DFT results

r2SCAN predicts that the (111̄) surface plane of AsCa₂MgN [P2₁/m, no. 11] has a surface energy of 0.7 J/m².
r2SCAN predicts that the (112) surface plane of Hf-Al compound HfAl [Pnma, no. 62] has a surface energy of 1.9 J/m².
r2SCAN predicts that the (001) surface plane of Pr-Pd-Cu compound PrPd₂Cu₃ [Imm2, no. 44] has a surface energy of 1.4 J/m².
r2SCAN predicts that the (31-1) surface of Be2Sn2AsP3 [C2] has a surface energy of 1.0 J/m².
r2SCAN predicts that the (001) surface plane of As₂LiNaS₄ [P1, no. 1] (remark: may be polar) has a surface energy of 0.2 J/m².
PBEsol gives the (101̄1) surface plane of Zr₄GaN₂ (zirconium gallium nitride) [P6₃/mmc, no. 194] a surface energy of 1.9 J/m².
r2SCAN gives the (0001) surface plane of Al₂B₂Na₂O₇ [P3̄1c, no. 163] (remark: perhaps lowered by a distortion) a surface energy of 1.1 J/m².
r2SCAN gives the (110) surface plane of SrZrO₃ (strontium zirconium oxide) [Cmcm, no. 63] a surface energy of 1.3 J/m².
r2SCAN gives the (0001) surface plane of KYTe₂ (potassium yttrium telluride) [R3̄m, no. 166] a surface energy of 0.4 J/m².
r2SCAN predicts that the (011̄3) surface plane of Fe-Ni compound Fe₇Ni₂ [P3̄m1, no. 164] has a surface energy of 2.4 J/m².
r2SCAN predicts that the (511̄) surface plane of W₁₅RhB₁₆ (tungsten rhodium boride) [C2, no. 5] has a surface energy of 2.3 J/m².
r2SCAN predicts that the (211) surface plane of pyrochlore Hg₂O₇Ru₂ has a surface energy of 1.1 J/m².
r²SCAN+rVV10 predicts that the (100) surface plane of La₂Y₂O (lanthanum yttrium oxide) [P4/mmm, no. 123] has a surface energy of 1.1 J/m².
r²SCAN+rVV10 predicts that the (0001) surface of PbHfO3 [R-3] has a surface energy of 0.2 J/m².
r2SCAN gives the (100) surface plane of Al₃Cu₄O₃₂S₈Sb [C2/m, no. 12] (remark: perhaps lowered by a distortion) a surface energy of 0.2 J/m².
r2SCAN predicts that the (100) surface plane of NaSrTa₂O₆ (sodium strontium tantalum oxide) [Cmmm, no. 65] has a surface energy of 1.2 J/m².
r2SCAN gives the (110) surface plane of ordered HgTe₀.₇₅S₀.₂₅ [I4̄2m, no. 121] a surface energy of 0.2 J/m².
r2SCAN gives the (331) surface of Zr4Ni2N [Fd-3m] (no spin) a surface energy of 2.1 J/m².
r2SCAN gives the (331) surface plane of Mo₄Ni₂N (molybdenum nickel nitride) [Fd3̄m, no. 227] (spin polarization neglected) a surface energy of 2.9 J/m².
r²SCAN+rVV10 predicts that the (10-17) surface of geikielite (MgTiO3) [R-3] has a surface energy of 1.4 J/m².
r²SCAN+rVV10 predicts that the (110) surface plane of AgHg₂GaS₄ (silver mercury gallium sulfide) [Pmn2₁, no. 31] has a surface energy of 0.3 J/m².
r²SCAN+rVV10 gives the (110) surface plane of BaCu₂O₂ (barium copper oxide) [I4₁/amd, no. 141] a surface energy of 1.0 J/m².
r2SCAN gives the (311) surface plane of CaF2-type FeSi₂ (remark: perhaps lowered by a distortion) a surface energy of 1.6 J/m².
r2SCAN gives the (331) surface of W3Cr [Fm-3m] a surface energy of 3.6 J/m².